r²SCAN predicts that YAu5 (space group Cm) has a shortest Au–Au bond length of 2.73 Å and an Y–Au nearest-neighbor distance of 3.04 Å.

r²SCAN gives Fe2 Ir1 Zn1 (space group P4/mmm) a shortest Fe–Fe bond length of 2.59 Å and an Ir–Zn nearest-neighbor distance of 2.59 Å.